HSE run on orthorhombic Cs2CoSiO4 (space group Cmc21) finished: calculated band gap = 4.42 eV
r²SCAN run on monoclinic YTi2TaO8 (space group C2/m) finished: calculated band gap = 2.80 eV
HSE run on monoclinic BSeF (space group C2/m) finished: calculated band gap = 2.84 eV
r2SCAN+U+rVV10 run on monoclinic TlCaFeCl5 (space group C2/c) finished: calculated band gap = 2.97 eV
r2SCAN+rVV10 run on trigonal Rb3Mg2PuBr9 (space group P-3m1) finished: calculated band gap = 0.00 eV
HSE run on monoclinic SrAlH4I (space group C2/m) finished: calculated band gap = 4.42 eV
HSE run on triclinic C22H30FeO4 (space group P-1) finished: calculated band gap = 5.12 eV
HSE run on cubic Ho3Al5O12 (space group Ia-3d) (remark: 4f levels left out) finished: calculated band gap = 6.35 eV
r2SCAN+rVV10 run on rhombohedral TmH2Br (space group R-3m) (remark: 4f levels left out) finished: calculated band gap = 2.02 eV
HSE run on orthorhombic Sr(ClO4)2·9H2O (space group Cmcm) finished: calculated band gap = 7.52 eV
HSE run on orthorhombic NiZnSi (space group Pnma) finished: calculated band gap = 0.00 eV
r²SCAN run on MnAu4 (space group C2/m) finished: calculated band gap = 0.00 eV
GW (G0W0 from r2SCAN) run on BaMgSe2 (space group Cmcm) finished: calculated band gap = 3.63 eV
HSE run on Rb3As (space group P63/mmc) finished: calculated band gap = 0.39 eV
HSE run on cubic CsBaRhH6 (space group F-43m) finished: calculated band gap = 4.02 eV
r²SCAN run on orthorhombic Y2Zn3Ge (space group Pmm2) finished: calculated band gap = 0.00 eV